When Nb2WCN2 in P3m1 is calculated with MACE-MPA-0 (machine-learned potential), the second-order elastic constant C44 is 91.20 GPa, the Poisson's ratio (Hill) is 0.336, the isotropic aggregate V_P is 7.053 km s⁻¹, the aggregate shear-wave velocity V_S is 3.503 km s⁻¹ and the θ_D from the mean sound velocity is 530.5 K.

When AuIn2 in No. 225 is calculated with DFT (PBEsol), the second-order elastic constant C44 is 24.69 GPa, the Poisson's ratio (Hill) is 0.357, the isotropic aggregate V_P is 3.125 km s⁻¹, the aggregate shear-wave velocity V_S is 1.474 km s⁻¹ and the θ_D from the mean sound velocity is 172.9 K. As measured, AuIn2 (Fm-3m) has a Debye temperature of 187 K (CaF2 type, calorimetric, extrapolated to 0 K).

When Ba2HfPbO6 in P4/mmm is calculated with MACE-MPA-0 (machine-learned potential), the second-order elastic constant C44 is 64.52 GPa.

We ran PET-MAD-S 1.6 (machine-learned potential) on TaNbN2 in P-6m2 and found that its second-order elastic constant C44 is 212.0 GPa.